First-principles data

Fe substituting for Ti (site 2 of 2) in La4Ti3O12 (space group R-3) (1 in 6) was studied in r2SCAN+rVV10, where its net spin magnetisation per cell equals 4 μ_B and its largest local magnetic moment (spin contribution) equals 3.311 μ_B. Within GGA-PBEsol, Cl_{O} (2-fold site) in orthorhombic VMgO3 (space group Cmcm) (on 1 of 18 sublattice sites) is found to have a net spin magnetisation per cell of 7 μ_B and a largest local magnetic moment (spin contribution) of 1.577 μ_B. Br substituting for S in ReSSe (space group I-4m2) (1 in 8) was studied in MS2, where its net spin magnetisation per cell equals 1 μ_B and its largest local magnetic moment (spin contribution) equals 0.267 μ_B. Within GGA-PBEsol, Au_{Ni} in rhombohedral BaH2Ni3V2O10 (space group R-3m) (on 1 of 6 sublattice sites) (remark: not the ground state; doubtful: the moment doesn't fit the electron count, so bands are partly filled on this k-mesh) is found to have a net spin magnetisation per cell of 9.125 μ_B and a largest local magnetic moment (spin contribution) of 1.523 μ_B. Within rVV10, neutral V_{Se} (site 5 of 5) in trigonal Sn2Zr2S3Se5 (space group P3m1) (cell size N_atoms = 36) (remark: doubtful: the moment doesn't fit the electron count, so bands are partly filled on this k-mesh) is found to have a net spin magnetisation per cell of 0.922 μ_B and a largest local magnetic moment (spin contribution) of 0.157 μ_B. Within GGA-PBEsol, neutral Al_{Sn} in rhombohedral SnAl2CdO6 (space group R3) (cell size N_atoms = 40) is found to have a net spin magnetisation per cell of 0.988 μ_B and a largest local magnetic moment (spin contribution) of 0.075 μ_B. Nb substituting for Te in Fr4TeO5 (space group I4) (1 in 4) was studied in r²SCAN, where its net spin magnetisation per cell equals 1 μ_B. Within r2SCAN+rVV10, Mn_{Hf} in tetragonal strontium hafnate (space group I4/mcm) (on 1 of 6 sublattice sites) is found to have a net spin magnetisation per cell of 3 μ_B and a largest local magnetic moment (spin contribution) of 2.643 μ_B. Ta_{V} in quadruple perovskite V4Pd3CaO12 (on 1 of 8 sublattice sites) was studied in HSEsol, where its net spin magnetisation per cell equals 8 μ_B and its largest local magnetic moment (spin contribution) equals 1.461 μ_B. Within TASK, Zr_{Mg} in cubic magnesium germanide (on 1 of 16 sublattice sites) (remark: doubtful: the moment doesn't fit the electron count, so bands are partly filled on this k-mesh) is found to have a net spin magnetisation per cell of 1.778 μ_B and a largest local magnetic moment (spin contribution) of 0.704 μ_B. Within r²SCAN, Ca_{La} in tetragonal lanthanum vanadate (space group I41/amd) (on 1 of 6 sublattice sites) is found to have a net spin magnetisation per cell of 1 μ_B and a largest local magnetic moment (spin contribution) of 0.065 μ_B. Within r2SCAN+rVV10, As_{S} (site 1 of 5) in monoclinic ZnCd5S5Se (space group Cm) (10% As-doped) (remark: doubtful) is found to have a net spin magnetisation per cell of 0.261 μ_B and a largest local magnetic moment (spin contribution) of 0.078 μ_B.